DFT results

Crystal & Symmetry & Case & Functional & Result \\
\hline
WS2 & - & sheet & MS2 & ionisation energy 5.8 eV \\
Eu5Re3Zn2 & I213 & - & PBE+U & volume per atom 26 Å^3/atom \\